HCrO2 in Cmcm | DFT-LDA | computed bandgap energy: 0.43 eV [measured: HCrO2 (phase not stated): optical gap 3.0 eV (n-type inner layer of passive film on Cr, pH 8.5 buffer, photocurrent spectroscopy)]
InAlN2 in P3m1, ε_biax = +1.6% in the (0001) plane | DFT (PBEsol) | computed bandgap energy: 0.97 eV [measured: Al0.5In0.5N (alloy, wurtzite, P63mc): optical gap 2.56 eV (film, sputtered on sapphire, degenerate n-type 10^20-10^21 cm-3, Burstein-Moss shifted)]
beta-Si3N4 in P63/m, -0.5% uniaxial strain along [0001] | DFT (PBEsol) | computed bandgap energy: 4.25 eV [measured: unstrained Si3N4 (amorphous): band gap 5.0 eV (stoichiometric)]
Bi3SbSeTe5 in Pm, -2.4% [100] uniaxial strain, lateral dimensions fixed | PBE0@PBE | computed bandgap energy: 0.94 eV
Ga4P3As in Cm, +3% axial strain in the [010] direction | WC | computed bandgap energy: 0.82 eV [measured: GaP0.75As0.25 (alloy, F-43m): band gap 2.12 eV (300 K, indirect, single-crystal epitaxial film, optical measurement)]
t-hafnium(IV) oxide, -1% axial strain in the [001] direction | HSE06@PBE | computed bandgap energy: 6.37 eV [measured: unstrained HfO2 (monoclinic, P21/c): band gap 5.7 eV]
arsenous iodide, 2D sheet, isotropic in-plane strain of +2% | DFT (r2SCAN) | computed bandgap energy: 2.44 eV
TiTa2W3 in P2/m, ε_biax = +1.2% in the (100) plane | DFT (PBE) | computed bandgap energy: 0.00 eV
t-tellurium, ε_biax = -0.75% in the (11-20) plane | HSE06+D3(BJ) | computed bandgap energy: 0.37 eV [measured: unstrained Te (hexagonal, P3121): band gap 0.33 eV]
NbReMo2S8 in P-6m2 | TPSS | computed bandgap energy: 0.00 eV
In3GaP2As2 in Cm, ε_biax = -0.8% in the (010) plane | hybrid DFT (HSE06) | computed bandgap energy: 0.80 eV
tetragonal BaTiO3 in P4mm, +1.5% biaxial strain in the (100) plane | B3LYP | computed bandgap energy: 3.53 eV [measured: unstrained BaTiO3 (tetragonal, P4mm): band gap 3.3 eV]